First-principles data

Task: estimate the PBEsol+DMFT result for Zr4TiV3As4 (space group C2/m).
Answer: highest long-lived on-site d-electron moment in the paramagnetic (PM) phase 0.201 μB, instantaneous d-shell moment (maximum over sites) 1.830 μB and quasiparticle mass enhancement 1/Z 1.178